Calculated properties

With HSE06, we obtain for NiTi2S4 (space group Cm, #8) a calculated VBM–CBM gap of 0.2 eV.
Calculations on TlIn2AcBr6 (space group R3, #146) with HSE06 yield a calculated VBM–CBM gap of 3.4 eV.
Calculations on cubic KSbF6 with HSE06 yield a calculated VBM–CBM gap of 7.8 eV.
With HSE06, we obtain for MgZnCoF6 (space group P-31c, #163) a calculated VBM–CBM gap of 5.3 eV.
Calculations on TlIn2IO8 (space group Cmmm, #65) with HSE06 yield a calculated VBM–CBM gap of 1.6 eV.
With HSE06, we obtain for Tl2TiBr6 (space group Fm-3m) a calculated VBM–CBM gap of 2.5 eV.
With HSE06, we obtain for Rb3KFe2O8 (space group P-3m1, #164) a calculated VBM–CBM gap of 3.6 eV.
Calculations on PrSI (space group R-3m, #166) with HSE06 (remark: 4f levels left out) yield a calculated VBM–CBM gap of 3.3 eV.
With r2SCAN, we obtain for Y2Ni3P4 (space group P-4m2, #115) a calculated VBM–CBM gap of 0.0 eV.
With r²SCAN+rVV10, we obtain for La6SnSb5 (space group C2/m) a calculated VBM–CBM gap of 0.0 eV.
With HSE06, we obtain for Sr2InSbTe5 (space group Cmc21, #36) a calculated VBM–CBM gap of 1.2 eV.
Calculations on CoTi3Te6 (space group R-3, #148) with HSE06 yield a calculated VBM–CBM gap of 0.0 eV.